{"compound": "GaAs", "space_group": "F4̄3m", "system": "Si substituting for As at the (110) antiphase boundary, with an in-plane translation away from the ideal structure, q = -1", "method": "HSE06 on r²SCAN geometries (VASP)", "remark": "not checked against measurements", "E_seg at the site nearest the fault plane, negative for binding [eV]": -0.421}